First-principles data

| crystal | method | remark | binding energy of the free neutral atom to the sheet (positive if bound) [eV] |
|---|---|---|---|
| C adsorbed on a freestanding phosphorene monolayer | HSE06 | the same atoms are lower as another defect; not checked against measurements | 4.53 |
| aluminum adatom on free-standing single-layer 1T-HfS2 | rev-vdW-DF2 | depends on the cell's size; not checked against measurements | 2.53 |
| interstitial iron within the layer of free-standing single-layer 2H-WS2 | HSE06 | the same atoms are lower as another defect; not checked against measurements | -3.30 |
| single Ni atom adsorbed on a suspended 2H-MoS2 monolayer | r2SCAN+rVV10 | not checked against measurements | 3.28 |
| single Se atom adsorbed on a suspended 2H-WSe2 monolayer | HSE06 | not checked against measurements | 0.94 |
| an adatom of Si on free-standing monolayer 2H-MoSe2 | r2SCAN+rVV10 | the same atoms are lower as another defect; not checked against measurements | 1.35 |
| antimony adatom on free-standing single-layer 1T-PtSe2 | rev-vdW-DF2 | depends on the cell's size; not checked against measurements | 1.51 |
| single P atom adsorbed on a suspended 2H-MoTe2 monolayer | rev-vdW-DF2 | not checked against measurements | 0.82 |
| an adatom of W on free-standing monolayer h-BN | r2SCAN+rVV10 | not checked against measurements | 0.34 |
| single Ti atom adsorbed on free-standing puckered GeS monolayer | r2SCAN+rVV10 | the same atoms are lower as another defect; not checked against measurements | 3.26 |
| interstitial Cu inside the layer of free-standing monolayer InSe | r2SCAN+rVV10 | depends on the cell's size; the same atoms are lower as another defect; not checked against measurements | 2.15 |